Computed values

[PBEsol] rhombohedral NbTaLi₂O₆ (R3, #146): mixing enthalpy with respect to R3c LiNbO₃ and R3c LiTaO₃ = 1.793 meV/atom